Simulation summary

Within r2SCAN+U, YbPuO₄ in R3̄m is found to have a spin splitting between the valence band edges of 0.82 eV and an E_CBM(opposite spin) − E_CBM of 1.67 eV. Within r2SCAN+U, Mn₃O₅(OH) in Cm is found to have a spin splitting between the valence band edges of 0.70 eV and an E_CBM(opposite spin) − E_CBM of 0.27 eV. Fr₂NaMoF₆ in Fm3̄m was studied in r2SCAN+U, where its spin splitting between the valence band edges equals 2.77 eV and its E_CBM(opposite spin) − E_CBM equals 0.23 eV. RbSnVCl₆ in P312 was studied in r2SCAN+U+rVV10, where its spin splitting between the valence band edges equals 0.48 eV and its E_CBM(opposite spin) − E_CBM equals 1.47 eV. Within r2SCAN+rVV10, C₁₆H₂₀NiO₁₀ in P1̄ is found to have a spin splitting between the valence band edges of 0.00 eV and an E_CBM(opposite spin) − E_CBM of 0.00 eV. Within r2SCAN+rVV10, C₁₃H₁₄BrCuN₃O₆ in P1̄ is found to have a spin splitting between the valence band edges of 0.01 eV and an E_CBM(opposite spin) − E_CBM of 0.53 eV. Within r²SCAN, FrCr3S5 in C2/m is found to have a spin splitting between the valence band edges of 0.25 eV and an E_CBM(opposite spin) − E_CBM of 0.07 eV. Within r²SCAN, RbGdF₄ in P4/mmm is found to have a spin splitting between the valence band edges of 0.25 eV and an E_CBM(opposite spin) − E_CBM of 0.61 eV.